AgMgP [F-43m], (110)-oriented surface, thickness t = 10.7 Å by DFT-PBEsol => workfunction 4.13 eV
Ir2In3 [P-3m1], (0001) surface, 5.5 Å film by hybrid DFT (HSE06) (remark: doubtful) => workfunction 4.56 eV
Ge₅Y₂ [Pmmn], (100)-oriented surface, thickness t = 3.9 Å by DFT (r2SCAN) => workfunction 4.22 eV
TiAgZnIn [P4mm], (110) surface, 8.4 Å film by DFT-PBEsol => workfunction 4.30 eV
Ge₃Lu₃Ru₂ [Cmcm], (110)-oriented surface, thickness t = 7.8 Å by DFT-PBEsol => workfunction 3.65 eV
GePt₄Y, slab cut parallel to the (001) plane, ≈14-Å-thick layer with the outermost Y substituted by La, indices in the ordered crystal's lattice basis by DFT-PBEsol => workfunction 3.25 eV
Ti5Ru6Al [Immm], (001) surface, 12.9 Å film by DFT (r2SCAN) => workfunction 4.58 eV
ordered Mg₀.₂Zn₀.₈Sc [P4/mmm], (101)-oriented surface, thickness t = 9.7 Å by DFT (r2SCAN) => workfunction 3.66 eV